DFT (PBEsol) run on clean Si(001)-2×1, band of the wag of SbH2 bonded to Si (one mode per cell) at the reacting site after the step SbH3(g) → SbH2* + H* (at the two atoms of one dimer (bare Si and bare Si)), 2.4 nm² cell (remark: the product may have lower forms) finished: harmonic normal-mode frequency = 481 cm^-1
HSE06 at r2SCAN's lattice run on α-quartz silicon dioxide, native Si interstitial, charge +2, C1 symmetry, local vibrational mode: the highest of 3 found about its light atoms, mostly of atoms other than the defect's Si, in a phonon gap (remark: its lab check passed, but had no case like this; further local modes may be missing) finished: mode frequency (harmonic) = 1041 cm^-1
HSE06 at r2SCAN's lattice run on 4H-silicon carbide, complex of antisite C on the Si sublattice and a F-on-C substitution, 4H polytype, charge 0, Cs symmetry, local vibrational mode: the only one, mostly of atoms other than the defect's C and F, in a phonon gap (remark: its lab check passed, but had no case like this) finished: mode frequency (harmonic) = 692 cm^-1
ωB97X-D3(BJ) run on gaseous Mn(CO)⁻, quintet, anion of: carbonylmanganese finished: harmonic vibrational wavenumber (mode 1 of 4, in increasing order) = 184 cm^-1, harmonic vibrational wavenumber (mode 2 of 4, in increasing order) = 201 cm^-1, harmonic vibrational wavenumber (mode 3 of 4, in increasing order) = 286 cm^-1, harmonic vibrational wavenumber (mode 4 of 4, in increasing order) = 1900 cm^-1
rev-vdW-DF2 run on hydroxylated monoclinic HfO2(-111), with 2.3 terminal OH and 2.3 bridging OH per nm², band of the umbrella of CH3 bonded to C (one mode per cell) at the reacting site after the step O-H* + ZnEt2 → O-ZnEt* + C2H6, 1.3 nm² cell (remark: such values missed their lab check in r2SCAN+rVV10; the product may have lower forms) finished: harmonic normal-mode frequency = 1348 cm^-1
PBEsol at r2SCAN's lattice run on c-indium sesquioxide, complex of a C-on-O substitution and a Mo-on-In substitution, charge +3, C1 symmetry, local vibrational mode: the highest of 2, an asymmetric O-C-Mo stretch (remark: its lab check passed, but had no case like this) finished: mode frequency (harmonic) = 1274 cm^-1
DFT (r2SCAN) run on HZO (space group No. 7), complex of a C-on-O substitution and an interstitial H atom, polar orthorhombic phase, Hf and Zr in alternate (001) planes, charge -3, at a 4-fold site of O, C1 symmetry, local vibrational mode: the highest of 4 (remark: the structure may be metastable in r2SCAN) finished: mode frequency (harmonic) = 1517 cm^-1, harmonic vibrational frequency of the deuterated defect (H → D) = 1086 cm^-1
r2SCAN+rVV10 run on β-Si3N4(0001) with 6.0 NH2/nm² and 6.0 NH/nm², band of the umbrella of CH3 bonded to Si (one mode per cell) at the reacting site after the step N-H* + SiMe2(NMe2)2 → N-SiMe(NMe2)2* + CH4, computational cell 1.5 nm² in area (remark: such values missed their lab check in r2SCAN+rVV10; the product may have lower forms) finished: harmonic normal-mode frequency = 1264 cm^-1, ω_harm (D in place of H) = 998 cm^-1
RPBE at r2SCAN's lattice run on beta-gallia (space group No. 12), complex of a Hf-on-Ga substitution and an interstitial H atom, charge 0, at a 6-fold site of Ga, Cs symmetry, local vibrational mode: the 2nd highest of 3 finished: harmonic vibrational frequency (80-site supercell, single k-point) = 1305 cm^-1
r2SCAN+rVV10 run on bare Cu(111), band of the symmetric Hf-Cl stretch of Cl bonded to Hf (one mode per cell) at the reacting site after the step HfCl4 → HfCl3* + Cl*, 0.9 nm² cell (remark: such values missed their lab check in r2SCAN+rVV10; the product may have lower forms) finished: harmonic normal-mode frequency = 361 cm^-1
PBEsol at r2SCAN's lattice run on disilicon dinitride oxide (space group No. 36), complex of a P-on-Si substitution and an interstitial H atom, charge 0, C1 symmetry, local vibrational mode: the 3rd highest of 4, a bend or wag of H across its bond to P (remark: may lie within the host's longitudinal optical band) finished: mode frequency (harmonic) = 1216 cm^-1
DFT (r2SCAN) run on IGZO (space group No. 10), complex of an interstitial H atom and a native O interstitial, Ga and Zn ordered in rows, charge +1, C1 symmetry, local vibrational mode: the highest of 4, mainly a stretch of O-H (remark: rough, as the stretch pulls hard on its neighbours) finished: mode frequency (harmonic) = 3289 cm^-1, harmonic vibrational frequency of the deuterated defect (H → D) = 2392 cm^-1, harmonic frequency ω with an O atom 0.99 Å away from the defect's H labeled as ¹⁸O instead of ¹⁶O = 3279 cm^-1
ωB97X-D3(BJ) run on gaseous ZnClBr⁻, doublet, anion of: bromochlorozinc finished: harmonic vibrational wavenumber (mode 1 of 3, in increasing order) = 82 cm^-1, harmonic vibrational wavenumber (mode 2 of 3, in increasing order) = 213 cm^-1, harmonic vibrational wavenumber (mode 3 of 3, in increasing order) = 296 cm^-1
ωB97X-D3(BJ) run on gaseous SiHFCl, name: chlorofluorosilyl radical finished: harmonic vibrational wavenumber (mode 1 of 6, in increasing order) = 240 cm^-1, harmonic vibrational wavenumber (mode 2 of 6, in increasing order) = 562 cm^-1, harmonic vibrational wavenumber (mode 3 of 6, in increasing order) = 709 cm^-1, harmonic vibrational wavenumber (mode 4 of 6, in increasing order) = 769 cm^-1, harmonic vibrational wavenumber (mode 5 of 6, in increasing order) = 893 cm^-1, harmonic vibrational wavenumber (mode 6 of 6, in increasing order) = 2196 cm^-1
r2SCAN+rVV10 run on clean Si0.5Ge0.5(001)-2×1, band of the umbrella of SiH3 bonded to Si (one mode per cell) at the reacting site after the step SiH4(g) → SiH3* + H* (at the two atoms of one dimer (bare Si and bare Si)), computational cell 2.5 nm² in area (remark: the product may have lower forms) finished: harmonic normal-mode frequency = 858 cm^-1, ω_harm (D in place of H) = 639 cm^-1
DFT (PBEsol) run on hydrogen-covered germanium (111), band of the Ge-H stretch of GeH bonded to three Ge (one mode per cell) at the reacting site before the step AsH3(g) + H* → AsH2* + H2(g) (at a surface Ge atom), computational cell 1.2 nm² in area finished: harmonic normal-mode frequency = 1984 cm^-1
PBEsol at r2SCAN's lattice run on monoclinic zirconium oxide, interstitial N atom, charge +1, C1 symmetry, local vibrational mode: the only one (remark: its lab check passed, but had no case like this) finished: mode frequency (harmonic) = 879 cm^-1
ωB97X-D3(BJ) run on gaseous MoFCl, name: chlorofluoromolybdenum finished: harmonic vibrational wavenumber (mode 1 of 3, in increasing order) = 106 cm^-1, harmonic vibrational wavenumber (mode 2 of 3, in increasing order) = 404 cm^-1, harmonic vibrational wavenumber (mode 3 of 3, in increasing order) = 655 cm^-1
r2SCAN+rVV10 run on hydroxylated α-Al2O3(0001) (15.3 bridging OH/nm²), band of the O-H stretch of OH bonded to two Al (the higher in wavenumber of 2 such; 3 modes per cell) at the reacting site before the step O-H* + SiMe3(NMe2) → O-SiMe3* + HNMe2, computational cell 1.4 nm² in area (remark: such values missed their lab check in r2SCAN+rVV10) finished: harmonic freq. (intensity-weighted avg.) = 3865 cm^-1, anharmonic frequency (Morse estimate) = 3678 cm^-1, ω_harm (D in place of H) = 2813 cm^-1
PBEsol at r2SCAN's lattice run on C (space group Fd-3m), Si on C's site next to interstitial H, charge +1, C1 symmetry, local vibrational mode: the 2nd highest of 2 finished: harmonic vibrational frequency (96-site supercell, single k-point) = 1864 cm^-1
HSE06 at r2SCAN's lattice run on indium(III) phosphide, interstitial H atom, charge +1, C3v symmetry, local vibrational mode: the highest of 4 found about its light atoms, mainly a stretch of P-H (remark: further local modes may be missing) finished: harmonic vibrational frequency (64-site supercell, single k-point) = 2413 cm^-1